First-principles data

| crystal | case | theory | remark | result |
|---|---|---|---|---|
| Ti segregated to the Σ3 (111)[1-10] symmetric tilt GB in body-centred cubic Mo | taking the place of molybdenum atoms, 5.82 solute atoms per square nanometre | PBEsol + Landauer transport | the same calculation in r2SCAN missed its lab check on pure metals' clean boundaries; the solute hardly binds there; the solute's site lies off the boundary plane; the functionals differ widely on the added resistance; may not be converged | added area-specific resistance vs. the undoped boundary 0.077 fΩ m²; AR 0.849 fΩ m²; mean electron reflectance 51.5 %; Landauer conductance per unit area 0.6063 ×10¹⁵ S/m² |
| Ti impurity at the fcc Cu Σ9 (114)[1-10] symmetric tilt GB | taking the place of copper atoms, 0.92 solute atoms per square nanometre | r²SCAN + Landauer transport | this method missed its lab check on pure metals' clean boundaries; a lower structure may exist; may not be converged | added area-specific resistance vs. the undoped boundary 0.148 fΩ m²; AR 0.266 fΩ m²; mean electron reflectance 23.1 %; Landauer conductance per unit area 0.8698 ×10¹⁵ S/m² |
| interstitial C atom at the asymmetric 53° (12 -10 -2 3)/(-4 -6 10 13) GB in hcp Ru | MLIP stability rank 77/123 (rank 1 most stable), solute coverage 0.77 atoms/nm² | LAK + Landauer transport | the same calculation in r2SCAN missed its lab check on pure metals' clean boundaries | added area-specific resistance vs. the undoped boundary 0.039 fΩ m²; AR 0.834 fΩ m²; average reflection probability of electrons arriving from the (12 -10 -2 3) grain 53.5 %; average reflection probability of electrons arriving from the (-4 -6 10 13) grain 60.5 %; Landauer conductance per unit area 0.6832 ×10¹⁵ S/m² |